First-principles data

* Zr$_{2}$MnGe$_{2}$ in C2/m, No. 12: r2SCAN meta-GGA volume dependence of the magnetic moment, ∂ln m/∂ln V 1.13, bulk modulus of elasticity 124 GPa
* Sr$_{3}$Mg$_{5}$Zn$_{6}$ in Immm, No. 71: r2SCAN meta-GGA C$_{11}$ 90.4 GPa, C$_{12}$ 21.9 GPa, C$_{13}$ 26.4 GPa, C$_{22}$ 51.2 GPa, C$_{23}$ 23.1 GPa, C$_{33}$ 66.2 GPa
* CaNi$_{2}$SiP in P4/nmm, No. 129: r2SCAN meta-GGA ρλ along the worst axis 11.6 ×10⁻¹⁶ Ω m²
* IrY₄Cl₅ in C2/m: r2SCAN+rVV10 N(E$_{F}$) 0.35 per eV per atom
* La2NiS in Cmcm: r2SCAN meta-GGA ħω_p (intraband, unscreened) 3.11 eV, unscreened plasma energy (minimum over polarisation directions) 1.73 eV, lowest bulk plasmon energy 11.90 eV, LSPR quality factor −ε′/ε″ (λ = 633 nm) 0.36, solar absorptance of an opaque sample 44 %, T$_{vis}$ of a 10 nm film 42 %
* Hf$_{2}$ZrV$_{9}$ in R-3m, No. 166: r2SCAN meta-GGA ⟨V$_{Bader}$⟩(Hf) 16.8 Å^3, ⟨V$_{Bader}$⟩(Zr) 15.9 Å^3, ⟨V$_{Bader}$⟩(V) 16.1 Å^3
* Na$_{3}$U$_{2}$TiN$_{6}$ in C2/m, No. 12: r2SCAN meta-GGA highest spin moment in any atom-centred sphere 0.44 μ_B
* V$_{2}$GaN in P6$_{3}$/mmc, No. 194: r2SCAN meta-GGA enthalpy of formation -0.86 eV/atom
* ZrNbAlC in P-6m2, No. 187: r2SCAN meta-GGA (remark: metallic, and in good metals electrons carry most of the heat) electronic thermal conductivity κ$_{e}$ at room temperature estimated using the Wiedemann-Franz law 18 W/mK, Pugh's ductility index (B/G) 1.50, P-wave velocity V$_{P}$ 7.16 km/s, speed of sound (transverse waves) 4.26 km/s, v$_{m}$ 4.71 km/s, θ$_{Debye}$ 559 K, κ$_{L}$,min 1.4 W/mK
* Ba$_{2}$PtIn$_{2}$ in C2/m, No. 12: r2SCAN meta-GGA absorption cross section per unit volume of a small sphere in water from 400 to 700 nm 24 μm²/μm³, absorption cross section per unit volume of a small sphere in water from 700 to 1350 nm 7.9 μm²/μm³
* Pd$_{3}$PtSb$_{2}$ in Cmc2$_{1}$, No. 36: r2SCAN meta-GGA real permittivity ε′ at 633 nm -4.5, imaginary part of the dielectric function at 633 nm 21
* Sc3SnCN in P-3m1: r2SCAN meta-GGA ⟨ε$_{2}$^inter⟩ (800–2500 nm) 21
* Ce2Pt4Si2P in Cm: r2SCAN meta-GGA mean Bader charge on cerium atoms 1.69 e, mean Bader charge on platinum atoms -1.11 e, mean Bader charge on silicon atoms 0.70 e, mean Bader charge on phosphorus atoms -0.33 e
* La$_{2}$Pd$_{2}$Pt in Immm, No. 71: r2SCAN meta-GGA wavelength of the dip in reflectivity 470 nm, reflectivity at the dip 40 %
* CaV$_{2}$O$_{6}$ (calcium metavanadate) in P-31m, No. 162: r2SCAN meta-GGA energy above the convex hull 88 meV/atom, crystal binding energy relative to isolated atoms 5.89 eV/atom, density ρ 3.75 g/cm^3
* SrPbTe$_{2}$ in R-3m, No. 166: r2SCAN+rVV10 enthalpy of formation -1.24 eV/atom
* RbSb(CO$_{3}$)$_{2}$ in C2/c, No. 15: r2SCAN+SOC valence-band spin splitting Δ$_{v}$ 0.00 meV, α (VB spin splitting) 0.00 eV Å, spin splitting of the conduction band 0.00 meV, conduction band spin splitting parameter α$_{c}$ 0.00 eV Å
* NaMg(CO3)2 in R-3: r2SCAN meta-GGA saturation magnetization 0.11 T, spin polarization P at the Fermi energy -100 %
* CdV$_{2}$O$_{4}$ in I4$_{1}$/a, No. 88: r2SCAN+U compression modulus 173 GPa
* Ca$_{2}$NiRhN$_{2}$ in Pmmm, No. 47: r2SCAN meta-GGA modulus of the nickel nuclear quadrupole coupling e²Qq/h 9.27 MHz, highest-frequency Ni NQR line 4.70 MHz, principal component of the electric field gradient at the rhodium site -14.9 ×10²¹ V/m², Rh-site field-gradient asymmetry parameter 0.05
* Ra$_{2}$CuHgO$_{4}$ in P4/mmm, No. 123: r2SCAN meta-GGA effective mass of electrons in the (001) plane 0.60 mₑ
* Hf$_{2}$CrAl$_{3}$ in R-3m, No. 166: r2SCAN meta-GGA N(E$_{F}$) 0.58 per eV per atom
* Sr$_{2}$YAu$_{2}$ in P4/mbm, No. 127: r2SCAN meta-GGA N(E$_{F}$) 0.65 per eV per atom
* pyrochlore Hg$_{2}$Ru$_{2}$O$_{7}$: r2SCAN meta-GGA compression modulus 182 GPa